DFT results

At the r²SCAN level, MgHgZn3S3Te2 (Cm, monoclinic) shows a lowest zone-center optical phonon frequency (negative if imaginary) of 26.89 1/cm.

According to optB88-vdW, Lu2HfIr3Co3In3 (Imm2, orthorhombic) (remark: not the ground state) has a total magnetic moment per atom of 0.10 μB per atom.

According to r2SCAN-L, FeBe3 (P4/mmm) (-0.8% uniaxial strain along [110]) (remark: not the ground state; doubtful: it relaxed to a cell whose proportions differ from the given one's by over 8%) has an average DOS within approximately ±0.4 eV of the Fermi level of 0.400 states/eV per atom, a largest atomic spin magnetic moment of 1.477 μ_B, a total energy per atom referenced to zero strain of 0.345 meV atom⁻¹ and a uniaxial tensile stress (negative in compression) of -1.365 GPa.

According to PET-MAD-S 1.6 (machine-learned potential), Hf3N (R-3c, rhombohedral) has a lowest zone-center optical phonon frequency (negative if imaginary) of 93.45 1/cm.